Task: estimate the r2SCAN meta-GGA result for TlBi2F7 (space group P21/c).
Answer: magnetization M 0.0 μB/atom

Q: What does r²SCAN+D4 give for GeAs₄Te₇ (space group P3̄m1, No. 164)?
A: The ΔEf is 0.0 eV/atom.